Computed values

1. beta-carborundum, substitutional manganese impurity at the silicon site: DD-RSH-CAM nearest-neighbour distance d_NN of Mn (neighbour: C), charge -2 2.09 Å, displacement of Mn from the lattice site in charge state -2 0.00 Å